At the r2SCAN+rVV10 level, PtHfSe4 (space group P2/m) (remark: doubtful: the gap is so narrow that the bands may be inverted) shows a directionally averaged hole effective mass (harmonic mean) of 0.345 m_0.